First-principles data

Task: estimate the LDA+U result for the lithium vanadium fluoride Li₂VF₆ (P3̄1m, no. 162).
Answer: net magnetic moment 0.11 μB per atom

Task: estimate the PBEsol+D3(BJ) result for KInC₂O₆ (R3̄, no. 148) (remark: doubtful).
Answer: mean electron effective mass 0.97 electron masses

Q: What does LDA (VWN) give for the vanadium gold aluminum germanide V₄AuAlGe₂ (P6̄m2, no. 187)?
A: The density of states within about 0.2 eV of the Fermi level is 1.059 states/eV per atom.

Q: What does PBEsol give for URh₅Al₂ intermetallic (I4/mmm, no. 139)?
A: The lowest optical phonon at the zone centre (negative if imaginary) is 107.7 cm⁻¹.

Q: What does PET-OMat-S (machine-learned potential) give for Nb₄RuCo₄Ni intermetallic (P4/mmm, no. 123)?
A: The formation energy is -0.05 eV per atom.

Task: estimate the PET-MAD-S 1.6 (machine-learned potential) result for the strontium silver arsenide SrAgAs (P6₃/mmc, no. 194).
Answer: shear modulus (Hill average) 33.68 GPa, Young's modulus (Hill average) 83.23 GPa, energy relative to the P-6m2 structure -50.30 meV/atom, Poisson's ratio (Hill average) 0.236, longitudinal speed of sound in a polycrystal 4.021 km/s and transverse speed of sound in a polycrystal 2.364 km/s

Q: What does LDA give for the tantalum phosphide TaP (Fm3̄m, no. 225)?
A: The density of states within about 0.2 eV of the Fermi level is 0.691 states/eV per atom and the mean Fermi velocity is 7.143 10⁵ m/s.

Task: estimate the PBEsol result for V₂CrRh₉ intermetallic (P4/mmm, no. 123).
Answer: volume 13.2 Å³ per atom